DFT results

We ran r2SCAN+rVV10 on a neutral C atom on Si's site in clean Si(001)-2×1, strained by −3.0% in its plane (A_cell = 2.22 nm²) (remark: includes a rearrangement of the surface) and found that its mean length of the C atom's bonds to the host (in the third atomic layer (under a dimer row)) is 1.94 Å.
When a neutral C atom on As's site in c(4×4)α reconstruction of clean GaAs(001) (in-plane supercell area 1.28 nm²) is calculated with r2SCAN+rVV10, the average C–host bond length for C in the sixth atomic layer is 2.03 Å and the mean length of the C atom's bonds to the host (in the eighth atomic layer) is 2.03 Å.
When a neutral C atom on Si's site in clean Si(001)-2×1 whose outermost atomic layer is Sb (in-plane supercell area 2.36 nm²) is calculated with r2SCAN+rVV10 (remark: includes a rearrangement of the surface), the average carbon–host bond length (carbon in the second atomic layer) is 2.10 Å.
We ran r2SCAN+rVV10 on a neutral C atom on N's site in GaN (000-1) face covered with adsorbed hydrogen (θ_H = 0.75 ML, cell area 1.05 nm²) (remark: the polar slab has an unscreened field) and found that its mean length of the C atom's bonds to the host (in the top atomic layer (a covered site)) is 1.93 Å, its mean length of the C atom's bonds to the host (in the top atomic layer (a threefold site)) is 1.91 Å, its mean C–host bond distance with C in the 3rd atomic layer is 1.96 Å and its mean length of the C atom's bonds to the host (in the fifth atomic layer) is 1.97 Å.